First-principles data

| Compound | Space group | Case | Functional | Remark | Result | experiment |
|---|---|---|---|---|---|---|
| wurtzite InSb | P63mc | - | LDA | - | lowest optical phonon frequency at Γ (imaginary shown as negative) 29.93 1/cm | - |
| BiSbSeTe2 | R3m, No. 160 | - | r²SCAN+rVV10 | doubtful: it includes the strain energy of another functional's geometry | enthalpy of formation -0.26 eV atom⁻¹ | - |
| BaTi3O6 (barium titanium oxide) | P4/mmm, No. 123 | - | PBE | - | average volume per atom 12.2 A^3/atom | - |
| InB5N6 | Cm, No. 8 | - | r2SCAN | - | volumetric mass density 4.446 g/cm3; mean nearest-neighbor separation 1.539 Å; a 11.67 Å; cell parameter along the b axis 2.610 Å; cell length c 6.231 Å; β angle of the conventional unit cell 95.65 deg | - |
| MnSiN2 | Pna21, No. 33 | (010) plane strained biaxially by -0.5% | r2SCAN | - | average electron effective mass 2.81 m₀ | - |
| InAlO3 (indium aluminum oxide) | R3m, No. 160 | +0.8% [0001] uniaxial strain | PBE | - | E_strain 0.474 meV per atom; uniaxial stress (tension positive) 1.864 GPa | - |
| BaFeCoAs2 | I-4m2 | +1.2% biaxial strain in the (100) plane | PBE | - | calculated energy band gap 0.00 eV | - |
| Pt | - | - | AM05 | - | Fermi-level density of states 1.951 states/eV per atom; mean carrier speed at the Fermi energy 4.256 10⁵ m/s; elastic tensor component C11 348.8 GPa; elastic tensor component C12 257.7 GPa | C11 346.7 GPa (cubic, single crystal), C12 250.7 GPa (single crystal, 300 K) |
| Zr3C2 (zirconium carbide) | P63/mmc, No. 194 | - | LDA | - | near-Fermi-level density of states (DOS, window half-width ≈ 0.2 eV) 0.266 states/eV per atom | - |
| LaOI | P4/nmm, No. 129 | - | PBE | doubtful: it includes the strain energy of another functional's geometry | enthalpy of formation -2.85 eV atom⁻¹ | - |
| Sc2Ga2Al3N7 | Cm | -1.2% biaxial strain in the (001) plane | PBEsol | - | longest Sc bond length in the first coordination shell 2.212 Å; εzz (z normal to the (001) plane) 0.782 % | - |
| intermetallic FePtNi2 | P-6m2, No. 187 | - | AM05 | - | total magnetic moment per atom 1.06 μB/atom | - |